According to PET-OMat-S (machine-learned potential), the neutral N vacancy (next to 4 Al) in Al2GaN3 (P3m1) (in-plane biaxial strain of +2%, (0001) orientation (pseudocubic {111}), 24-atom simulation cell, elemental phases as reference) has an E_f of 4.54 eV.